Simulation summary

[hybrid DFT (HSE06)] CaNiPd in Imma, no. 74: density of states within about 0.2 eV of the Fermi level = 0.336 states/eV per atom
[DFT (r2SCAN)] LuWO4 in P2/c, at 10 GPa: volume = 11.2 Å³ per atom
[hybrid DFT (HSE06)] Si2CN4 in Aea2, no. 41 (remark: without LO-TO splitting): highest zone-center phonon frequency = 2357 cm⁻¹
[r2SCAN-L] Mo2IrRh in P4/mmm, no. 123, (001) biaxial strain, ε = +2.4%: volume = 15.3 Å³ per atom
[r2SCAN0] KNa2P in Pmmn, no. 59: calculated smallest direct gap = 1.784 eV
[optB88-vdW] Y2C electride in R-3m, +1.6% biaxial strain in the (0001) plane: density of states within about 0.2 eV of the Fermi level = 0.957 states/eV per atom, mean Fermi velocity = 2.009 10⁵ m/s, energy relative to the unstrained cell = 6.456 meV/atom, mean in-plane stress, positive in tension = 2.841 GPa
[DFT (r2SCAN)] ScBiS in P4/nmm, no. 129: density of states within about 0.2 eV of the Fermi level = 0.100 states/eV per atom
[rVV10] Zr2SnPtS8 in P3m1 (remark: without LO-TO splitting): highest zone-center phonon frequency = 339 cm⁻¹
[DFT (LDA)] VIr3 in P63/mmc, no. 194: calculated band gap = 0.00 eV
[DFT (r2SCAN)] MgScCu2 in Fm-3m, no. 225, (111) biaxial strain, ε = +1%: lowest optical phonon at the zone centre (negative if imaginary) = 90.61 cm⁻¹
[SCAN+rVV10] CdMgO2 in P63/mmc: formation energy = -1.41 eV per atom
[GW (G₀W₀@r2SCAN)] ZnSiN2 in R3m, no. 160, under an applied pressure of 6 GPa: calculated band gap = 2.40 eV